Compound	Space group	Case	Theory	Remark	Result
Al	Fm-3m, No. 225	Mn substituting for Al at the (111) coherent twin boundary	r2SCAN meta-GGA	this method missed its lab check; the reference site may not be converged	Δγ per 1% of sites (dilute random solution estimate) 4.8 mJ/m²
isolated neutral F–Bi diatomic system	-	lowest-energy state found, zero impact parameter, as a function of c.m. collision energy	scalar-relativistic ωB97M-V	not checked against measurements	classical turning point at 300 eV 0.750 Å; classical turning point at 1000 eV 0.527 Å; classical turning point at 3000 eV 0.3574 Å
amorphous phase of InGaZnO4 (270 K/ps quench)	-	O atom (bonded to 1 In and 2 Ga; 3.48 Å from the defect) at an O vacancy (charge +2; the missing O was bonded to 3 In; nearest metals In at 2.3 Å, In at 2.5 Å, In at 2.7 Å, In at 3.2 Å and Ga at 3.5 Å)	HSE06 on r²SCAN geometries	such values missed their lab check; a learned potential made the glass	NQCC C_Q for ¹⁷O 5.22 MHz
unsupported 6-cation-layer HfO2 (101) slab cleaved from the tetragonal P42/nmc phase	-	indexed on a 3.6 × 3.6 × 5.2 Å cell, 1×2 cell, bare, doped with 2 Y for Hf and 1 O vacancy per 89 Å² cell, dopants in the middle layers	LDA on r²SCAN+rVV10 geometries	not checked against measurements; the doped film is only metastable	energy to dissolve bixbyite Y2O3 in the host and precipitate monoclinic HfO2 -0.065 eV per Y; magnitude of the change in the vacuum-level step ΔE_vac due to doping 0.18 eV
amorphous indium gallium zinc oxide with an atomic ratio of In:Ga:Zn = 10:1:1	-	O atom (bonded to 3 In and 1 Zn; 3.48 Å from the defect) at interstitial H (charge -1; as a hydroxyl; nearest metals In at 2.6 Å, In at 2.6 Å, In at 2.6 Å, In at 2.7 Å and In at 3.4 Å)	LAK on r²SCAN geometries	such values missed their lab check; a learned potential made the glass; it may ionize in a larger cell; metals trap two of the electrons, and in HSE06 such forms are almost never as stable as charge +1	NQCC C_Q for ¹⁷O 1.70 MHz
Σ83 (735)[11-2] symmetric tilt grain boundary in fluorite CoSi2	-	-	PBEsol + Landauer transport	the same calculation in r2SCAN missed its lab check on pure metals' clean boundaries; may depend on the cell's size	resistance-area product 1.55 fΩ m²; average reflection probability R 55.9 %; Landauer G/A 0.3613 ×10¹⁵ S/m²
gas-phase ion-pair formation e⁻ + Nb(NtBu)(NEt2)3 → Nb(NEt2)3⁺ (rearranged) + NtBu⁻ + e⁻	-	-	PBE0-D3(BJ)//ωB97X-D3(BJ)	not checked against measurements	0 K thermochemical limit for the reaction 10.09 eV
c-In2O3	-	Fe interstitial defect (Fe_i), in the energetically most favorable arrangement on its migration route	DFT (PBEsol)	a rival form or path lies close; not checked against measurements	charge-state +2 relaxation volume, Fermi level pinned to the valence band edge 12.1 Å³; Ω_rel for q = +2 with E_F at the conduction-band minimum 22.7 Å³
hydroxyl-covered monoclinic HfO2(-111) with OH densities of 2.3 nm⁻² (terminal) and 2.3 nm⁻² (bridging)	-	intact adsorbed MoO2Cl2, θ = 0.76 nm⁻²	r²SCAN on r²SCAN+rVV10 geometries	-	adsorption-induced vacuum level shift ΔE_vac (relative to the surface without adsorbate) 0.51 eV
gas-phase reaction MoCpEt(CO)3 + NH3 → MoEt(NH2)(CO)3 + CpH	-	-	ωB97M(2)//PBE0-D3(BJ)	not checked against measurements	reaction enthalpy at 298 K 208.9 kJ mol⁻¹
CH3CH2NHCH3 adsorbed on Ni-terminated δ-Ni2Si(100) (axes b < a < c)	-	-	optB88-vdW//rev-vdW-DF2	the same calculation in rev-vdW-DF2 missed its lab check on binding energies	adsorption free energy in the harmonic approximation at 200 °C and 10 Pa -0.28 eV; adsorption free energy in the harmonic approximation at 300 °C and 10 Pa -0.02 eV; adsorption free energy in the harmonic approximation at 400 °C and 10 Pa 0.24 eV
gaseous Pt(CO)4	-	name: tetracarbonylplatinum	ωB97M-V//ωB97X-D3(BJ)	not checked against measurements	IE_v 9.14 eV; adiabatic electron affinity for forming the anion as weakly bound fragments 0.63 eV; VDE (anion optimizes to a loose complex of fragments) 1.32 eV
wet chemical oxidation of the Ga-N bond in GaN (cluster model Ga(OH)2(H2O)-NH2) by aqueous H2O2	-	3 additional explicit water molecules, 1 M etchant, stepwise oxidation	ωB97M-V/SMD//B3LYP-D4	this method missed its lab check; the change with temperature is unreliable; probably too high, as this functional overestimates saddles with a long O-O bond; the metal has fewer neighbors than in many solids, so may react far more easily than its film; the metal may hold too few waters; ωB97M-V's barriers on metals are below measured ones	ΔG‡(80 °C, largest rise from reactants or any earlier minimum) 172.8 kJ mol⁻¹; base-10 logarithm of the per-bond Eyring rate in s⁻¹ at 80 °C and an etchant concentration of 1 mol L⁻¹ -12.7
amorphous Al2O3 bearing 7.2 fluorine atoms per square nanometer	-	Cl atom (bonded to Ti; Cl-Ti 2.17 Å) of intact adsorbed TiCl4, θ = 0.90 nm⁻²	PBEsol ΔSCF on r²SCAN+rVV10 geometries	its lab check passed, but had no case like this; one small patch, and a learned potential made the glass; the surface is metastable, as it has a lower form; partly dissociated, with a bond stretched by over 18%; a bond of the surface opens	Cl 2p3/2 XPS peak position on a binding-energy scale zeroed at the adsorbate-free surface's vacuum level and calibrated with one measured line 205.16 eV
gas-phase reaction ZnH(NiPr2) → Zn + HNiPr2	-	-	ωB97M-V//PBE0-D3(BJ)	not checked against measurements; spin-contaminated	enthalpy of activation, ΔH‡, at T = 298 K for one step 269.2 kJ mol⁻¹; one-step free-energy barrier, ΔG‡, at T = 298 K and p = 1 bar 269 kJ mol⁻¹; one-step free-energy barrier, ΔG‡, at T = 500 K and p = 1 bar 269 kJ mol⁻¹; one-step free-energy barrier, ΔG‡, at T = 700 K and p = 1 bar 269 kJ mol⁻¹
surface reaction Al(C2H5)2(ads) + IrF6(ads) → Al(C2H5)2F(ads) + IrF5(ads) on Al/Ir-terminated IrAl(110)	-	-	r²SCAN+rVV10//rev-vdW-DF2	the same calculation in rev-vdW-DF2 missed its lab check; the surface itself rearranges	E_act vs. separately adsorbed reactants 0.36 eV
cubic BAs	F-43m, No. 216	arsenic–boron divacancy (V_As–V_B), lowest-energy structure taken separately for each charge	DD-r²SCAN	not checked against measurements	relaxation volume ΔV_rel of the 0 charge state -3.8 Å³; strain derivative of the formation energy in charge state 0 under tensile biaxial strain in the (001) plane 53 meV/%; strain derivative of the defect formation energy for uniaxial stress along [110] (tensile strain positive), charge state 0, minimum over defect orientations 1 meV/%; dE_f/dε for uniaxial stress ∥ [110] (ε > 0 in tension, q = 0, max. over orientations) 51 meV/%
gas-phase dissociative electron attachment e⁻ + AlMeI → AlMe + I⁻	-	-	PBE0-D3(BJ)//ωB97X-D3(BJ)	not checked against measurements	0 K thermochemical limit for the reaction -0.61 eV
tetragonal GeO2	-	F–vacancy complex (F_O–V_Ge), charge -2, spin 1/2, about Cs symmetry, nucleus: F with 2 Ge at 1.90 to 1.91 Å, part of the defect, 3.97 Å from the atom with the most spin	HSE06 hybrid DFT	in a test radical the isotropic part was over 25% off the all-electron value	isotropic part of the fluorine-19 hyperfine coupling -0.15 MHz; ¹⁹F axial hyperfine parameter (A∥ − a_iso)/2 1.05 MHz
bare Cu(111)	-	reaction RuO4 → RuO3* + O* at a full inhibitor layer of CF3COOH (bound by CF3COOH → C2O2F3* + ½ H2; 6.1 per nm²), less one molecule per cell,, 1.48 nm² cell	r²SCAN+rVV10	not checked against measurements; the inhibitors move aside, over an unknown barrier	apparent barrier (transition state vs. separated reactants) -2.52 eV; transition-state energy relative to the adsorbed state 1.00 eV; transition-state destabilization by the inhibitor (positive if raised), inhibited minus uninhibited surface at their respective best sites 0.29 eV; ΔE_rxn (separated reactants → adsorbed products) -2.88 eV
the gas-phase dissociative ionization e⁻ + NCO → CO + N⁺ + 2 e⁻	-	parent molecule: the neutral radical of the isocyanato ligand	B2GP-PLYP-D3(BJ)//ωB97X-D3(BJ)	not checked against measurements	0 K thermochemical limit for the reaction 16.92 eV
gas-phase dissociative ionization e⁻ + SiMe(NCO) → Si(NCO)⁺ + CH3 + 2 e⁻	-	-	PBE0-D3(BJ)//ωB97X-D3(BJ)	not checked against measurements	0 K thermochemical limit for the reaction 10.08 eV
gaseous Al2Me6	-	name: trimethylaluminium dimer	ωB97M-V//ωB97X-D3(BJ)	-	IE_v 9.61 eV; AIE 8.44 eV
gas-phase dissociative ionization e⁻ + CH3C≡CH → C2H⁺ + CH3 + 2 e⁻	-	parent molecule: propyne	CCSD(T)//ωB97X-D3(BJ)	-	0 K thermochemical limit for the reaction 16.97 eV